Calculated properties

At the DFT-PBE level, a 2D form of AlGa₅Se₃S₃ (remark: doubtful) shows a valence band maximum below the vacuum level of 5.55 eV.